Simulation summary

DFT (r2SCAN) run on S substituting for Si at the coincidence interface of tetragonal MoSi2(110) with Si-terminated 3C-SiC(111), one solute atom per 0.71 nm², matched at 4:9 surface cells, rotated by 0.1°, SiC strained by -2% and -2.3% (remark: not checked against measurements; an idealized interface, with no sites tried inside the SiC) finished: solute segregation energy to the energetically preferred site from a substitutional site in bulk MoSi2 (negative if bound) = -2.18 eV
HSE06 on r2SCAN geometries run on amorphous Ga2O3 (a-Ga2O3), Ga atom (with a share of the trapped electrons; neighbours O at 1.88, 1.94 and 1.95 Å; nearest metal Ga at 2.41 Å; 3.75 Å from the defect) at interstitial H (charge -1; as a hydroxyl; nearest metals Ga at 2.2 Å, Ga at 2.7 Å, Ga at 3.0 Å, Ga at 3.2 Å and Ga at 3.3 Å) (remark: such values missed their lab check; a learned potential made the glass; metals trap two of the electrons, and in HSE06 such forms are almost never as stable as charge +1; includes a lasting rearrangement of the glass) finished: NQCC C_Q for Ga-71 = 27.7 MHz, EFG asymmetry parameter η = 0.79
RPBE//r2SCAN+rVV10 run on I/RuAl(110) with 8.0 I atoms nm⁻² adsorbed on the originally clean surface, removal of one surface atom as AlI3(g), 1.00 nm² cell (remark: not checked against measurements; an upper bound; r2SCAN+rVV10's magnetism here may be an artefact) finished: energy cost of removal at the easiest site found, with any ligands abstracted from the surface = 1.06 eV
rev-vdW-DF2 run on the reaction AlH(CH3)2* → Al(CH3)2* + H* on Al-terminated θ-CuAl2(001) precovered with 15.7 Al per nm², 1.46 nm² cell (remark: this method puts whole depositions too far uphill) finished: Δ_rE for separately adsorbed species = 0.18 eV